compound	symmetry	system	theory	remark	result
WNi2	P6/mmm	-	r2SCAN meta-GGA	-	min. optical phonon freq. at Γ (imag. as negative) 98.28 cm^-1
Ca2BiAs	P4/mmm	(110) surface, 5.0 Å film	r2SCAN meta-GGA	doubtful	average DOS within approximately ±0.2 eV of the Fermi level 0.329 states/eV per atom
CdSn3Se4	R-3m	(10-10) surface, 6.0 Å film	HISS	-	EA 4.74 eV
Na3NiF6	P21/c	O substituting for F (site 2 of 3), 1 in 24	HSE06 hybrid DFT	-	calculated maximum gap around the Fermi energy 3.142 eV; calculated ε(lowest unoccupied) − ε(highest occupied) 3.142 eV; net magnetic moment of the simulation cell (spin only) 5 μB; maximum local spin moment 0.917 μB
NbRuCo4	F-43m	Ir atom occupying a Co lattice site (Ir_Co), 1 in 16	r2SCAN meta-GGA	-	a 6.707 Å; average bond length at the dopant site (6 nearest neighbors) 2.446 Å; relative change in mean atomic volume 1.935 %
BaMgF4	Cmcm	(010) surface, 7.2 Å film	HISS+SOC	-	ionization potential 10.59 eV
RuSn4	Ccce	(010) surface, 11.8 Å film	PET-OMAD-S (machine-learned potential)	-	surface formation energy 0.57 J/m2
Ga2Al2BAs5	R3m	-	DFT-LDA	-	calculated maximum gap around the Fermi energy 0.271 eV; calculated ε(lowest unoccupied) − ε(highest occupied) 0.271 eV
CdSn3Zn2O6	Pm	neutral vacant Zn site (Va_Zn) (4-fold site), 24-atom cell	HSE06+D3	-	calculated maximum gap around the Fermi energy 1.240 eV; calculated ε(lowest unoccupied) − ε(highest occupied) 1.240 eV
Ag12Ga3Sn	P4/mmm	-	HSE06 hybrid DFT	doubtful: the k-mesh, or the interpolation on it, may be too coarse	average DOS within approximately ±0.4 eV of the Fermi level 0.302 states/eV per atom
V8Mo4Cr	C2/m	-	r2SCAN meta-GGA	-	a 9.031 Å; cell length b 4.306 Å; unit cell dimension c 9.793 Å; density 7.827 g/cc; avg. NN distance rNN 2.549 Å; conventional-cell β 110.0 degrees
Hg3Zn2SeTe4	Imm2	-	HSE06 hybrid DFT	-	a 4.454 Å; cell length b 4.468 Å; unit cell dimension c 31.59 Å; density 6.982 g/cc; avg. NN distance rNN 2.695 Å; shortest interatomic distance 2.554 Å
Ag5Cu	P-3m1	Mn atom occupying a Cu lattice site (Mn_Cu), 1 in 4	r2SCAN meta-GGA	-	a 2.875 Å; unit cell dimension c 13.89 Å; average bond length at the dopant site (12 nearest neighbors) 2.812 Å; relative change in mean atomic volume 1.095 %
InNiSn	F-43m	-	GGA-PBEsol	-	average DOS within approximately ±0.4 eV of the Fermi level 0.381 states/eV per atom
Y5GeTe4	-	slab model of the (001) surface, about 9 Å thick, with Sc for the outermost Y	HSE06 hybrid DFT	-	average DOS within approximately ±0.2 eV of the Fermi level 0.386 states/eV per atom
MgPb3S2Se2	R3m	(11-20) surface, 4.1 Å film	GGA-PBEsol	-	surface formation energy 0.26 J/m2